amorphous InGaZnO4 (cooled at 3 K/ps), O atom (bonded to 1 In, 1 Ga and 1 Zn; 2.03 Å from the defect) at interstitial H (charge +1; as a hydroxyl; nearest metals Zn at 2.4 Å, Zn at 2.5 Å, In at 2.7 Å, Ga at 2.7 Å and Zn at 2.8 Å) / LAK on r2SCAN geometries (remark: such values missed their lab check; a learned potential made the glass; includes a lasting rearrangement of the glass) / ¹⁷O quadrupolar coupling constant C_Q 5.09 MHz